We ran hybrid DFT (HSE06) on In-Ga-Zn-O in the amorphous phase, cation composition In:Ga:Zn = 1:3:6 (remark: a learned potential made the glass) and found that its share of the highest filled state on In is 1 %, its share of the highest filled state on Ga is 1 %, its share of the highest filled state on Zn is 18 % and its share of the highest filled state on O is 80 %.